Formula; Symmetry; System; Method; Remark; Result
amorphous indium gallium zinc oxide with an atomic ratio of In:Ga:Zn = 1:2:1; -; "O atom (bonded to 1 In and 2 Ga; 3.25 Å from the defect) at an O vacancy holding one H (charge -1; as H on metal; the missing O was bonded to 1 In and 2 Ga; nearest metals In at 1.6 Å, Ga at 1.7 Å, Ga at 2.0 Å, Zn at 3.4 Å and In at 3.8 Å)"; r²SCAN; "not checked against measurements; a learned potential made the glass; metals trap two of the electrons, and in HSE06 such forms are almost never as stable as charge +1; without the cell's charged background, about 0.2 eV higher per unit of positive charge; with the core hole its sign may differ"; "O 1s BE shift (initial state only) vs. mean O BE of the defect-free film -0.32 eV; defect-induced initial-state shift in the O 1s binding energy of the same atom -0.33 eV"
Si–Ge bond cleavage in SiH2(GeH3)-GeH3 (a cluster model of SiGe) by HF in aqueous solution; -; 3 further explicit waters, etchant at 1 mol/L, associative path; B3LYP-D4/C-PCM; "this method missed its lab check; ωB97M-V's barriers for Ge and SiGe are far above those from measured etch rates"; Gibbs free energy increase at 25 °C between the two points that define the ωB97M-V barrier 111.0 kJ mol⁻¹
magnesium aluminum oxide spinel; -; N at the O position; r²SCAN with HSE06 band edges; "an unsure finite-size correction; the carriers may be the host's own; a charge may not be stable; the host's gap may be too narrow; this method missed its lab check"; "(+3/+4) defect level above the top of the valence band 0.64 eV; (+3/+4) defect level below the bottom of the conduction band 6.55 eV; (+2/+3) defect level above the top of the valence band 0.79 eV; (+2/+3) defect level below the bottom of the conduction band 6.40 eV"
bare (110) face of copper; -; "reaction Hf(NMe2)4 → C8H23HfN4* + H* (by C-H scission; Hf(NMe2)4 = tetrakis(dimethylamido)hafnium) at a full inhibitor layer of butanethiol (bound by BuSH → C4H9S* + ½ H2; 5.6 per nm²), 1.08 nm² cell"; optB88-vdW//r²SCAN+rVV10; "not checked against measurements; a surface atom is drawn up, over an unknown barrier; from a constrained structure, not a true saddle; the inhibitors move aside, over an unknown barrier"; "energy of the transition state with respect to the separated reactants 2.80 eV; activation barrier relative to the adsorbed state 3.58 eV"
C_Si substitutional defect at the coincidence-site interface of tetragonal-phase WSi2(110) and Ti-terminated TiN(111); -; one solute atom per 0.71 nm², matched at 4:9 surface cells, rotated by 0.2°, TiN strained by 1.2% and 0.4%; RPBE; "the same calculation in r2SCAN missed its lab check; an idealized interface, with no sites tried inside the TiN; the conductor would break within itself first"; Rice-Wang ΔW_sep per solute, solute retained on the cleaved WSi2 surface (< 0 embrittling) 0.07 eV
amorphous indium gallium zinc oxide with an atomic ratio of In:Ga:Zn = 1:1:2; -; "H atom (neighbours Zn at 1.65 Å (which has 3 O), Zn at 2.11 Å (4 O); nearest O at 2.37 and 2.55 Å) with the most spin in its sphere at interstitial H (charge 0; as H on metal; nearest metals Zn at 1.6 Å, Zn at 2.1 Å, Zn at 2.8 Å, Zn at 3.2 Å and In at 3.3 Å)"; HSE06 on r²SCAN geometries; "a learned potential made the glass; the structure isn't a minimum in HSE06; this form is never the stable one in HSE06"; "¹H isotropic hyperfine coupling constant 865 MHz; ¹H HFCC (smallest-magnitude principal component) 863 MHz; ¹H hyperfine coupling tensor principal component (intermediate in magnitude) 865 MHz; ¹H hyperfine coupling tensor principal component (largest in magnitude) 866 MHz"
the gas-phase dissociation AlHMe → AlMe + H; -; -; r²SCAN-D4//ωB97X-D3(BJ); not checked against measurements; dissociation energy at 0 K 2.20 eV
AlN; P63mc; ordered alloy with Sb on 1 of 8 N sites, wurtzite structure, neutral Al8N7Sb cell of symmetry P3m1, in tension along [0001], other stresses relaxed; r²SCAN; -; transverse strain perpendicular to the loading direction and to [2-1-10] at 10% tensile strain -1.5 %
Rh(111) at zero adsorbate coverage; -; etch step HF(g) → F (on 3 Rh) + H (on 3 Rh) (HF breaking its H-F bond), 0.99 nm² cell; r²SCAN+rVV10; "not checked against measurements; r2SCAN+rVV10's magnetism here may be an artefact"; "E_a from the adsorbed state 0.56 eV; E_TS − E_separated reactants 0.28 eV; backward reaction barrier 0.91 eV; highest overall barrier between any state and a later state on the energy profile 0.56 eV"
a free-standing (001) film of 6 cation layers cut from tetragonal (P42/nmc) ZrO2; -; indexed on a 3.6 × 3.6 × 5.2 Å cell, with 1 H2O taken up on each face per 26 Å² cell; one-shot HSE06 on r²SCAN+rVV10 orbitals and geometries; not checked against measurements; bulk energy difference ΔE, parent phase minus monoclinic (P21/c) phase 96.6 meV per cation
gallium antimonide (GaSb); -; Al interstitial; r²SCAN+rVV10 with HSE06 band edges + a hydrogenic model with r²SCAN's band mass; "an unsure finite-size correction; a lower state may be missing; spin-orbit coupling matters here, and is left out"; "(0/+1) defect level above the top of the valence band 0.88 eV; (0/+1) defect level below the bottom of the conduction band 0.00 eV"
W at the Σ11 (113)[1-10] symmetric tilt grain boundary in fcc Ir; -; one solute atom per 0.86 nm²; r²SCAN; this method missed its lab check; segregation energy at the most stable site, relative to a substitutional site in bulk Ir (negative = favorable segregation) -0.05 eV
AlN held in the flat h-BN-type structure with 16.7% cation substitution by scandium arranged as complete [0001] columns; -; stress-free, Al40Sc8N48 cell; HSE06 on r²SCAN+rVV10 geometries; not checked against measurements; "VBM relative to wurtzite, aligned at the anions 1.39 eV; CBM relative to wurtzite CBM (aligned at the anions) -0.45 eV"
one Mn atom on free-standing monolayer 1H-WS2 with two neighbouring empty S columns; -; -; r²SCAN+rVV10; "not checked against measurements; assumes that the spin changes freely"; barrier to cross the sheet from its landing position 2.72 eV
one H atom on free-standing graphene with a six-atom hole (one ring); -; -; RPBE-D3(0) on r²SCAN+rVV10 geometries; barely checked against measurements; "atomic binding energy at the strongest binding site (free-atom reference, exothermic positive) 4.91 eV; energy relative to ½ H2 (at its deepest site) -2.63 eV; energy relative to an adatom on the pristine sheet (at its deepest site) -4.08 eV"
beta-silicon nitride; -; N-on-Si antisite, net spin 1 μB at charge -4 and 0 μB at charge -5; r²SCAN; "one charge is never the lowest (negative U); the same atoms are lower as another defect; an unsure charge correction"; "total mass-weighted distortion ΔQ (-4/-5) 3.37 amu^½ Å; maximum displacement of any atom between the q = -4 and q = -5 geometries 0.57 angstrom"
gaseous Co(EtCp)2; -; name: bis(ethylcyclopentadienyl)cobalt; ωB97M-V//ωB97X-D3(BJ); -; GS spin multiplicity 2
am-InGaZnO4; -; "O atom (neighbours Ga at 1.92 Å (which has 5 O), Zn at 1.92 Å (3 O), Zn at 1.97 Å (4 O); 3.32 Å from the defect) at an O vacancy (charge 0; the missing O was bonded to 1 In, 1 Ga and 2 Zn; nearest metals Ga at 1.8 Å, In at 2.3 Å, Zn at 2.5 Å, Zn at 2.5 Å and Zn at 3.2 Å), 1 eV broadening, energy scale calibrated to ZnO's measured peak"; LAK with a full core hole on r²SCAN geometries; "such values missed their lab check; a learned potential made the glass"; "O K-edge onset energy (σ = 0.25 Mb) 531.77 eV; O K-edge XAS centroid (528–548 eV) 538.36 eV; location of the 1st of 2 maxima in the O K-edge absorption cross-section 533.6 eV; O K-edge absorption peak energy (2nd of 2 peaks) 540.6 eV"
gaseous [InI]2; -; -; PBE0-D3(BJ); -; "In-I bond distance, center to ligand 3.053 angstrom; intrinsic atomic orbital charge on the central In 0.26 e; Bader charge of the central In atom 0.61 e; interatomic distance between the two central atoms 4.316 angstrom"
boron–molybdenum neutral-atom pair in isolation; -; lowest electronic state found, relative to the separate atoms; scalar-relativistic PBE0; not checked against measurements; "interatomic potential energy U(r) at r = 0.125 Å 9729.1 eV; interatomic potential energy U(r) at r = 0.15 Å 7027.9 eV; interatomic potential energy U(r) at r = 0.2 Å 4113.2 eV; interatomic potential energy U(r) at r = 0.25 Å 2669.0 eV; interatomic potential energy U(r) at r = 0.3 Å 1793.9 eV; interatomic potential energy U(r) at r = 0.35 Å 1229.6 eV"
cyclo[CH(SiI3)CHCHCHCH] on the (111) face of C54 TiSi2, Si-terminated; -; -; rev-vdW-DF2; this method missed its lab check; "adsorption energy, with more negative values meaning stronger binding -0.98 eV; ΔE_form (ref. HI(g), SiH4(g), CH4(g), H2(g)) 2.83 eV"
hydroxylated wurtzite ZnO(0001), with 5.6 bridging OH per nm²; -; "In atom (in C2H6In; bonded to 2 C, and to 2 O of the surface) of reacted InMe3 (split into C2H6In (on O) and CH3 (on Zn)), coverage 0.92 per nm²"; r²SCAN on r²SCAN+rVV10 geometries; "the slab has an unscreened polarization field; other products may be lower"; "ground-state partial charge on In from Bader analysis 1.48 e; Q_Bader of In (final state, incl. core-hole charge) 1.88 e; increase in the adsorbate's Bader electron population with the core hole (an overestimate of the charge transfer) 0.25"
O⁺ fragment ion production via e⁻ + B(O)H → BH + O⁺ + 2e⁻ in the gas phase; -; -; CCSD(T)//ωB97X-D3(BJ); not checked against measurements; thermochemical reaction threshold ΔE(0 K) 22.94 eV
cleavage of iodine from surface-bound SiHI2, with SiHI and I both staying adsorbed, on NiSi2(111) terminated by silicon; -; -; rev-vdW-DF2; not checked against measurements; reaction energy relative to isolated adsorbed species, without coadsorbate interactions -0.09 eV
oxygen vacancy in TiN(001)/amorphous HfO2/TiN(001) capacitor stack with 5.2 nm⁻² of additional oxygen; -; 7.8 Å from the electrode's outer plane at interface 1, in the amorphous HfO2, at a site bonded to 4 Hf, 8.6×10¹³ per cm²; HSE; "one site in one model; the defect moves or rebonds away from this site; includes another atom's leaving its site; includes a wider rearrangement of the stack; a lone defect's would differ; not checked against measurements"; "E_f at the electrode's E_F (O2 molecule reference) 1.92 eV; E(O in the electrode on an inner N site, that N displaced towards or into the interface) − E(O at this site) 2.59 eV; ΔE_seg of O from this site to the nearer interface (negative = favourable) 0.37 eV"
the coincidence interface of Cu(111) with Ta-terminated trigonal Ta2N(0001); -; matched at 13:9 surface cells, rotated by 13.9°, Ta2N strained by -1.2% and -1.2%; r²SCAN+rVV10; "the same calculation in r2SCAN missed its lab check; an idealized interface"; W_ad 4.59 J m-2
otherwise H-covered Si(111); -; band of the bend of SiH bonded to two Cl and Si (2 modes per cell) at the reacting site after the step SiH2Cl2(g) → SiHCl2* + H* (at two neighbouring top atoms (bare Si and bare Si)), 1.2 nm² cell; rev-vdW-DF2; the product may have lower forms; mean harmonic wavenumber weighted by IR intensity 735 cm⁻¹
CuCl(110) slab; -; reaction Cu* + Cl* + CH3COOH(g) → Cu(CH3COO)* + HCl(g) at a top Cu atom (originally bonded to 3 Cl), 1.60 nm² cell; ωB97M-V//r²SCAN+rVV10; "not checked against measurements; the whole slab distorted, so it may not be the real surface"; reaction energy ΔE for taking up the ligand 0.65 eV
the gas-phase insertion TiCl4 + SiF2 → Ti(SiClF2)Cl3; -; -; r²SCAN-D4 on a saddle from the learned potential OrbMol-v2; "not checked against measurements; DFT didn't confirm this saddle"; electronic energy of the singlet transition state relative to the separated reactants -12.9 kJ mol⁻¹
polar orthorhombic ZrO2 (space group 29) with cation-site Y at 6.25% and compensating O vacancies on 1.56% of the O sublattice; -; (001) film at -3% biaxial strain, one quasi-random Zr30Y2O63 cell; r²SCAN; not checked against measurements; "unit-cell edge length a 5.137 angstrom; b 4.935 angstrom; c-axis length 5.231 angstrom"
aluminum- and gadolinium-doped Pca2_1 ZrO2 with the two dopants on 3.12% and 3.12% of the cation sites respectively and 1.56% of the O sites vacant for charge compensation; -; stress-free, one quasi-random Zr30AlGdO63 cell; HSE; not checked against measurements; mean high-frequency relative permittivity 4.58
rearranged, initially bare m-HfO2(001) slab with O replaced at an areal density of 0.9 nm⁻² by 2 F per O; -; reaction O(surface) + F2(g) → 2 F(surface) + 1/2 O2(g), 1.05 nm² cell; r²SCAN+rVV10; "not checked against measurements; a rebuilt layer, which a real surface needn't reach"; mean energy of reaction for building up this coverage from zero -6.26 eV